Task: estimate the PET-MAD (a learned potential) result for Na hopping along O-Sb(for Si⁴⁺)-CH2(for O) in amorphous SiO2, model D (around 16: Si-O-Si 115° and 123°).
Answer: formation energy with the atom's chemical potential taken in crystalline Si -3.74 eV and hop reaction energy (EFS − EIS) 0.879 eV